Calculated properties

| formula | symmetry | case | theory | result |
|---|---|---|---|---|
| ferrocene (C₁₀H₁₀Fe) | No. 14 | at 1 GPa | HSE06+D3 | calculated smallest direct gap 4.845 eV |
| HgCdTl₄Si₂Te₈ | No. 111 | - | GW (G0W0 from r2SCAN) | calculated smallest direct gap 1.419 eV; median energy of the optical transitions 4.142 eV |
| Mg3Sn2ZnO6 | P4mm | - | HSE06+D3 | calculated smallest direct gap 2.936 eV |
| Hf₂BiNaO₆ | No. 12 | lattice fixed to that of NaBiTi₂O₆ | DFT-HSE06 | calculated smallest direct gap 3.978 eV |
| C₁₈H₁₂N₄ | No. 2 | at 0.5 GPa | HISS | calculated smallest direct gap 2.540 eV |
| NaKRbSb | No. 187 | - | B1WC | calculated smallest direct gap 0.995 eV |
| CdNa₄As₂ | No. 166 | under biaxial strain of -1.2% in the (0001) plane | DD-RSH-CAM | calculated smallest direct gap 1.539 eV |
| molybdenum(VI) fluoride (MoF₆) | No. 229 | at 6 GPa | HSE06+D3 | calculated smallest direct gap 6.199 eV |